## wurtzite gallium nitride (space group P6₃mc), substitutional Re impurity at the Ga site (ReGa), charge +1, spin 1/2, about Cs symmetry, nucleus: Ga with 4 N at 1.93 to 1.97 Å, 3.15 Å from the atom with the most spin
PBEsol on HSE06 geometries results
remark: the sign means little, as η is near 1
quadrupole coupling eQVzz/h of ⁶⁹Ga: 9.40 MHz